DFT results

| Formula | Symmetry | Case | Theory | Remark | Formation energy [eV] |
|---|---|---|---|---|---|
| InAl5P2As4 | P1, triclinic | neutral Al-on-As antisite (site 1 of 4), 24-atom cell, μ_i = μ_i(pure element) | PET-OMat-S+D3(BJ) (machine-learned potential) | - | 3.59 |
| In3GaAl4P8 | Pm, monoclinic | neutral P vacancy defect (site 3 of 8), 32-atom cell, μ_i = μ_i(pure element) | r2SCAN+D3(BJ) | doubtful: it includes the strain energy of another functional's geometry | 3.58 |
| Hg2Zn2STe3 | Cm, monoclinic | neutral Zn-on-Hg antisite (next to 2 S and 2 Te), 32-atom cell, μ_i = μ_i(pure element) | r2SCAN+D3(BJ)-ATM | doubtful: it includes the strain energy of another functional's geometry | -0.81 |
| Pb5CdSe3Te3 | P1, triclinic | neutral Pb vacancy defect (next to 1 Se and 5 Te), 24-atom cell, μ_i = μ_i(pure element) | PET-OMat-S (machine-learned potential) | - | 1.72 |
| Hg7STe6 | I-4m2, tetragonal | neutral Hg-on-Te antisite (site 3 of 3), 28-atom cell, μ_i = μ_i(pure element) | r2SCAN+rVV10 | doubtful: it includes the strain energy of another functional's geometry | 1.87 |
| Rb3KZn2Ge2 | Pm, monoclinic | neutral H at an interstitial site, 32-atom cell, μ_i = μ_i(pure element) | PBEsol | - | 0.26 |
| InGa3N2As2 | P3m1, trigonal | neutral As vacancy defect (next to 1 Ga and 3 In), 32-atom cell, μ_i = μ_i(pure element) | PET-OMat-S (machine-learned potential) | - | -0.86 |
| KLaGeSe4 | P2_1, monoclinic | neutral La vacancy defect, 28-atom cell, μ_i = μ_i(pure element) | PBEsol | - | 7.27 |
| La3Ni2N3P2 | I4/mmm, tetragonal | neutral N interstitial, 50-atom cell, μ_i = μ_i(pure element) | SG4 | doubtful: it includes the strain energy of another functional's geometry | 0.11 |
| In4Al3As6Sb | Cm, monoclinic | neutral In vacancy defect (site 1 of 4), 42-atom cell, μ_i = μ_i(pure element) | PBEsol | doubtful | 3.14 |
| GaAl3P2As2 | P3m1 | neutral Al-on-P antisite (next to 4 Al), 32-atom cell, from the pure elements | PBEsol | doubtful | 3.85 |
| CdHg2ZnTe4 | R3m | neutral Te vacancy (next to 4 Hg), 32-atom cell, from the pure elements | PBEsol | - | 1.67 |